1. Co7Pt3 (C2/m): DFT-r2SCAN (remark: without LO-TO splitting) highest phonon wavenumber at q = 0 (without LO–TO splitting) 246 cm^-1
2. ZrNb3C2N2 (P4/mmm): DFT-PBEsol (remark: without LO-TO splitting) highest phonon wavenumber at q = 0 (without LO–TO splitting) 639 cm^-1
3. NbVMo2 (Fm-3m): PET-MAD-S 1.6 (machine-learned potential) (remark: without LO-TO splitting) highest phonon wavenumber at q = 0 (without LO–TO splitting) 217 cm^-1
4. Co5GaAl4 (P4/mmm): DFT-r2SCAN (remark: without LO-TO splitting) highest phonon wavenumber at q = 0 (without LO–TO splitting) 427 cm^-1
5. BaNi3 (P63/mmc): PET-OMat-S (machine-learned potential) (remark: without LO-TO splitting) highest phonon wavenumber at q = 0 (without LO–TO splitting) 255 cm^-1
6. Al3AsSb2 (P63mc): DFT-PBEsol (remark: without LO-TO splitting) highest phonon wavenumber at q = 0 (without LO–TO splitting) 360 cm^-1
7. Ca2Bi3 (C2/m): DFT-PBEsol (remark: without LO-TO splitting) highest phonon wavenumber at q = 0 (without LO–TO splitting) 176 cm^-1
8. Zr2MoRh (Fm-3m): DFT-PBEsol (remark: without LO-TO splitting) highest phonon wavenumber at q = 0 (without LO–TO splitting) 210 cm^-1